## K3Cu8Te2S4 (space group C2/m)
r2SCAN+rVV10 results
density: 5.10 g/cm³
energy above competing phases: 0 meV/atom
cohesive energy: 3.70 eV/atom
states at Fermi level: 0.27 per eV per atom

## BaGa (space group R-3m)
optB86b-vdW results
magnetic moment: 0.00 μB per atom